In3 N8 Sc3 Y2 (Cmm2) by GGA-PBE -> K0 168 GPa
Hf1 N3 Zr2 (Immm) by PET-OMat-S (machine-learned potential) -> K0 241 GPa
B4 Fe4 Ni1 Pd1 Pt2 (Amm2) by PET-OMat-S (machine-learned potential) -> K0 199 GPa
Hf1 Nb1 Si8 Ti2 Zr4 (Pm) by PET-OMAD-S (machine-learned potential) -> K0 144 GPa
HfTi2Nb3C6 (C2/m) by MACE-MPA-0 (machine-learned potential) -> K0 290 GPa
Ge1 O8 Sn1 Ti2 (P3) by rigid-ion Morse (force field) -> K0 53 GPa
PaPt3 (P63/mmc) by MACE-MPA-0 (machine-learned potential) -> K0 215 GPa
chalcopyrite CuInSe2 (I-42d) by PET-OMAD-S (machine-learned potential) -> K0 60 GPa [expt.: bulk modulus 53.6 GPa (chalcopyrite)]
O1 S3 Yb4 (Pm-3m) by GGA-PBE -> K0 68 GPa
Al4 Mo1 Ti1 (C2/m) by EAM (force field) (remark: doubtful: it relaxed to a cell whose proportions differ from the given one's by over 8%) -> K0 56 GPa
ordered Sn0.3Ge0.7 (Cm) by SevenNet-l3i5 (machine-learned potential) -> K0 54 GPa
Fe2 Hf1 Mo1 Sb2 (R3m) by PET-OMat-S (machine-learned potential) -> K0 140 GPa
C1 Hf1 Ti1 (Cmmm) by PET-OMat-S (machine-learned potential) -> K0 172 GPa
ordered Rb0.5Na0.5F (P4/mmm) by PET-MAD-S 1.6 (machine-learned potential) -> K0 36 GPa
Al1 As1 B2 P2 (P3m1) by GGA-PBEsol -> K0 108 GPa
zinc-blende SiGe (F-43m) by PET-OMat-S (machine-learned potential) -> K0 73 GPa
MgZn5O6 (P31m) by SevenNet-l3i5 (machine-learned potential) -> K0 127 GPa
Ge2 Mo1 Si2 W1 (C2/m) by PET-MAD-S 1.6 (machine-learned potential) -> K0 185 GPa
luzonite-type In0.25Ga0.75P (P-43m) by GFN1-xTB (tight binding) -> K0 72 GPa
Ba1 Cu1 O3 Sr1 (Imm2) by SevenNet-0 (machine-learned potential) -> K0 87 GPa
O2 Se1 Te1 Zn4 (P-42m) by GGA-PBE -> K0 74 GPa
N3 Sc2 Y1 (Immm) by GGA-PBE -> K0 181 GPa
Ga5 In1 S2 Se4 (Cm) by PET-OMat-S+D3(BJ) (machine-learned potential) -> K0 31 GPa
Ge1 Si2 Sn3 (Imm2) by PET-OMAD-S (machine-learned potential) -> K0 55 GPa